Computed values

compound & symmetry & theory & result \\
\hline
Zr$_{6}$ZnAl intermetallic & P4/mmm & r2SCAN meta-GGA & magnitude of e²qQ/h at the Al site 0.292 MHz; highest zero-field quadrupole resonance frequency of the Al nuclei 0.088 MHz \\
LaEu$_{2}$Pt$_{3}$Pb$_{3}$ intermetallic & Amm2 & r2SCAN meta-GGA & magnitude of e²qQ/h at the Eu site 68.3 MHz; highest zero-field quadrupole resonance frequency of the Eu nuclei 19.4 MHz \\